Calculations on manganese(II,III) oxide (No. 141) (gap: HSE06, wavelength: 193, thickness: 500) with r²SCAN+U with independent particles and HSE06's gap yield an absorption coefficient at 193 nm of 72.75 per μm, a limiting solar efficiency of a film 500 nm thick of 6.8 %, an electronic permittivity by independent particles of 4.65 and a Abbe number of 11.4.